crystal; system; functional; computed band gap [eV]
CaIr₂GaSi; (100)-oriented film, roughly 8 angstroms thick, using the ordered phase's crystallographic axes, outermost calcium atoms replaced by europium; r2SCAN; 0.00